SnGe in F-43m, at 4 GPa by DFT-PBEsol => relative enthalpy ΔH vs. the I-4m2 polymorph 69.82 meV/atom